First-principles data

We ran PBEsol on Lu₂C₃N₆ (space group R3̄c) and found that its theoretical minimum direct band gap is 4.036 eV.
We ran HISS on BaZnGe (space group P63/mmc) and found that its theoretical bandgap energy is 0.00 eV.